{"formula": "titanium(IV) selenide", "sg": "R-3m", "case": "biaxially strained by +0.8% in the (0001) plane", "xc": "rev-vdW-DF2", "remark": "doubtful: the average over energy may be far from the value at the Fermi level itself, and can even change the other way", "density of states N(E) averaged over approximately EF ± 0.2 eV [states/eV per atom]": 0.301}
{"formula": "Y3O", "sg": "P6_322", "xc": "hybrid DFT (HSE06)", "density of states N(E) averaged over approximately EF ± 0.2 eV [states/eV per atom]": 0.937}